When the (100) surface of CuAlS2 (space group P-4m2) (against: water) is calculated with r²SCAN+rVV10, the semilocal ionisation energy is 5.44 eV and the semilocal electron affinity is 3.39 eV.

When germanium monoxide(100) (space group Pnma, #62) is calculated with r²SCAN+rVV10, the semilocal ionisation energy is 5.00 eV and the semilocal electron affinity is 3.48 eV.